m-hafnium(IV) oxide, niobium-lanthanum pair (Nb_Hf–La_Hf), charge -1, spin 1/2, about C1 symmetry, nucleus: Hf with 7 O at 2.04 to 2.25 Å, 3.51 Å from the atom with the most spin | r²SCAN on HSE06 geometries (remark: hardly checked against measurements for such a metal; the isotropic part lacks core polarization) | isotropic ¹⁷⁷Hf hyperfine coupling a 5.86 MHz | axial ¹⁷⁷Hf hyperfine coupling b (A∥ = a + 2b) 0.22 MHz
aqueous cleavage of the Si-Si bond of SiF-Si at a corner of a ten-atom cage cut from silicon and capped with H, as on a (111) face (a cluster model of silicon) by HF with H3O⁺, 3 more waters included explicitly, 1 mol dm⁻³ etchant with its components already associated, proceeds associatively, not by the lowest path found | ωB97M-V/SMD//B3LYP-D4 (remark: this method missed its lab check; rough, as a constrained structure stands in for a saddle) | Gibbs energy barrier at 25 °C (largest rise from the reactants or any minimum reached first) 123.1 kJ/mol